compound & space group & case & theory & result \\
\hline
Pb6SnS7 & R-3, #148 & - & HSE06 & lattice constant a 11.13 Å; c 10.30 Å \\
(10-11)-oriented SrTiO3 surface & R-3, #148 & 17.8 Å film & PET-OMat-S (machine-learned potential) & surface energy per unit area 0.6 J/m^2 \\